Computed values

1. PdF4 in Cmce: MS1 (remark: doubtful: it includes the strain energy of another functional's geometry) energy of formation -1.16 eV per atom
2. SnSSe in P3m1, P atom occupying a Se lattice site (P_Se) (site 4 of 4), 8.33% P: r²SCAN+D3(BJ) (remark: doubtful: the moment doesn't fit the electron count, so bands are partly filled on this k-mesh) net spin moment of the cell 0.751 μB, largest spin moment on one atom 0.117 μB
3. Co2NiAl in R3m: r2SCAN density of states within about 0.2 eV of the Fermi level 0.674 states/eV per atom, spin polarisation near the Fermi level -47.86 %, largest spin moment on one atom 1.976 μB
4. Mg2Zn3S3O2 in P1: r²SCANh energy of mixing from Mg2Zn3O5 and Mg2Zn3S5 in the C2 structure 33.09 meV/atom